{"compound": "Mn3Ge(10-11) slab", "space_group": "P6_3/mmc, hexagonal", "system": "t_film = 15.0 Å", "method": "r²SCAN", "magnetization M [Bohr magnetons per atom]": 2.75}
{"compound": "SnPd4Sc2Mg", "space_group": "R-3m, rhombohedral", "method": "WC", "remark": "doubtful: it includes the strain energy of another functional's geometry", "enthalpy of formation [eV per atom]": -0.89}
{"compound": "ordered Cd0.25Hg0.75S", "space_group": "I-42m, tetragonal", "system": "Sb_Cd, 1-in-4 replacement", "method": "r²SCAN", "calculated largest Eg near the Fermi energy [eV]": 0.292, "calculated HOMO-LUMO gap [eV]": 0.000}
{"compound": "Al5Ru2Mn", "space_group": "I4/mmm, tetragonal", "method": "SCAN+rVV10", "remark": "doubtful: it includes the strain energy of another functional's geometry", "enthalpy of formation [eV per atom]": -0.65}